Simulation summary

compound	symmetry	case	observed	theory	remark	electron effective mass [m0]
Hg2InAlCl4	Cm	-	-	DFT-r2SCAN	-	0.67
RuO4	C2/c	-	-	HSE06+D3(BJ)	-	2.20
cinnabar-type mercury oxide	-	-	-	rev-vdW-DF2	doubtful: the differences between the cells may be largely numerical noise or rounding	1.79
alpha-zinc pyrovanadate	-	lattice fixed to that of Ni₂V₂O₇	-	DFT-PBEsol	-	2.17
C₂₆H₈I₂F₁₄N₂O₄	P1̄	-	-	OFR2	-	3.48
UO3	P6/mmm	-	-	DFT-r2SCAN	doubtful	1.91
6H-zinc(II) sulfide	P6₃mc	-3% [112̄0] uniaxial strain	unstrained ZnS (phase not stated): electron mass 0.28 m_e (at Γ)	DFT-PBEsol	-	0.17
AlB₂N₂As	Fmm2	-	-	rev-vdW-DF2	doubtful	0.34
Na₃BrI₂	Imm2	lattice fixed to that of Ag₃BrI₂	-	TASK	-	0.38
lutetium gallium aluminum phosphide (LuGa₂Al₄P₇)	Imm2	-	-	DFT-r2SCAN	-	1.90
magnesium aluminum selenide (Mg₂Al₂Se₅)	P3̄m1	P = 1 GPa	-	SCAN+rVV10	-	0.20
SnB₂O₃F₂	P31m	-	-	DFT-r2SCAN	-	1.11
C₃H₉IPb	P2₁/m	-	-	DFT (LDA)	doubtful	0.71
C₁₈H₄Cl₄As₄S₄	P1̄	+1.5% [001] uniaxial strain	-	r²SCAN+D4	-	2.55
KH₂I	P2₁/m	-	-	DFT (LDA)	-	0.47
C₄H₈Cl₂N₈Zn	P2₁/c	P = 1.5 GPa	-	r²SCAN+rVV10	-	2.37
NiAs-type magnesium telluride	P6₃/mmc	+4.5% biaxial strain parallel to (0001)	-	DFT (LDA)	-	0.26
C₂H₁₀N₂OS₃W	P2₁/c	-	-	DFT (LDA)	-	2.97
B₂PAs	I4̄2d	-0.8% [001] uniaxial strain	-	DFT-PBEsol	-	0.30
rubidium magnesium cadmium fluoride (Rb₂MgCdF₆)	Fm3̄m	+2% (001) biaxial strain, out-of-plane dimension fixed	-	PBEsol+D3	-	0.50
Rb3NbSe2Te2	Fmm2	-	-	DFT-r2SCAN	-	1.02
NaBrF	I4/mmm	lattice fixed to that of NaClF	-	WC	-	0.64
CdSrS₂O₈	R3̄	-	-	PBEsol+D3(BJ)	-	0.59
rubidium aluminum sulfide (RbAlS₂)	Immm	-	-	TASK	-	0.71
potassium gallium bromide (KGaBr₆)	P1	-3% strain along [001], no Poisson relaxation	-	DFT-r2SCAN	doubtful: the k-points may have missed a band edge, or a crossing of bands	1.98
rubidium tantalum sulfide (Rb₃TaS₄)	I4̄3m	lattice fixed to that of Rb₃TaSe₄	-	DFT-PBEsol	-	0.91
C₅H₄N₂O₃Se₂	P1̄	-	-	mTASK	-	3.12
lithium tantalum sulfide (LiTaS₃)	Pnma	-	-	DFT-PBEsol	doubtful: the gap is so narrow that the bands may be inverted	0.54
Mg₂SbAs₃	Cmc2₁	-	-	WC	doubtful	0.38
In₂O₂ClBr	Pmm2	-	-	HSE06+D3	-	0.32
Ba4Zr3O10	I4/mmm	-	-	GAM	-	0.57
C₂HgN₂	I4̄2d	sheared by +3% between the [110] and [001] axes	-	rev-vdW-DF2	doubtful: it relaxed to a cell whose proportions differ from the given one's by over 8%	1.06